Computed values

Task: estimate the HSE06 with spin–orbit coupling result for Si0.59375Ge0.28125Sn0.125/Ge on Si0.25Ge0.75(001).
Answer: barrier height for electrons going from Si₀.₅₉₃₇₅Ge₀.₂₈₁₂₅Sn₀.₁₂₅ to Ge 0.208 eV, barrier height for holes going from Si₀.₅₉₃₇₅Ge₀.₂₈₁₂₅Sn₀.₁₂₅ to Ge -0.326 eV, calculated bandgap of Si₀.₅₉₃₇₅Ge₀.₂₈₁₂₅Sn₀.₁₂₅ 0.822 eV and calculated bandgap of Ge 0.704 eV